DFT results

Within WC, rock-salt magnesium oxide (+1.2% biaxial strain in the (110) plane) is found to have a computed bandgap energy of 4.53 eV. When unstrained MgO (Fm-3m) is measured, the band gap is 7.8 eV (direct).